Zr4Ta2NbVGe4 (C2/m) was studied in DFT-LDA (remark: doubtful: it includes the strain energy of another functional's geometry), where its formation enthalpy equals -0.7 eV per atom.
Within MACE-MPA-0 (machine-learned potential), Hf2NiSi2 (P4/mbm) is found to have a formation enthalpy of -0.8 eV per atom.